DFT results

[the study of a defect (r2SCAN, against HSE06's band edges)] tetragonal GaBe₂CuTe₄ [#121], copper vacancy defect: defect formation energy E_f (EF at midgap, most favorable chemical potentials) = -0.15 eV